First-principles data

crystal & symmetry & system & method & remark & mean electron mass [electron masses] \\
\hline
NaMgSbI6 & P312 & - & AM05 & - & 0.95 \\
triclinic C$_{2}$Cl$_{16}$Si$_{6}$ & P$\bar{1}$ & at 3 GPa & rVV10 & - & 0.96 \\
tetragonal BSb & P4$_{2}$/mnm & +3.6% shear strain between [110] and [001] & DFT-HSE06 & - & 0.34 \\
LiFeBr2I2 & C2 & -1.5% biaxial strain in the (001) plane & HSEsol & - & 7.51 \\
C24H16S2 & P21/c & at 0.5 GPa & rVV10 & - & 2.22 \\
MnN2S2 & P-3m1 & - & TASK & - & 0.77 \\
delafossite CuInO$_{2}$ & - & +2.25% shear strain between [0001] and [11-20] & PBEsol+D3 & doubtful: the gap is so narrow that the bands may be inverted & 0.45 \\
tetragonal CsRbPtCl$_{4}$Br$_{2}$ & I$\bar{4}$m2 & - & DFT-HSE06 & - & 0.73 \\
NaLaIn2I6 & R3 & -4.5% uniaxial strain along [0001], other dimensions held & DFT-HSE06 & doubtful: two programs disagree under PBEsol & 1.49 \\
trigonal ordered BaI$_{1.5}$Br$_{0.5}$ & P$\bar{3}$m1 & - & vdW-DF3-opt1 & - & 0.36 \\
TlRbLa2O4 & P-6m2 & - & OFR2 & doubtful & 1.07 \\
orthorhombic ordered MgTe$_{0.2}$Se$_{0.8}$ & Immm & - & TASK & doubtful & 0.34 \\
2H-WTe$_{2}$ & - & at 1 GPa & DFT (LDA) & - & 0.36 \\
alpha-SnSe & - & +6.75% shear strain between [100] and [001] & r2SCAN+rVV10 & - & 0.22 \\
Zn5S3Se2 & R3m & -2.25% uniaxial strain along [0001], other dimensions held & mBJ & - & 0.24 \\
rhombohedral SrHfS$_{3}$ (strontium hafnium sulfide) & R$\bar{3}$ & - & DFT (LDA) & - & 0.86 \\